Simulation summary

Ca2IrPd3Si4 (space group P-4m2)
functional: r²SCAN
formation energy: -0.8 eV/atom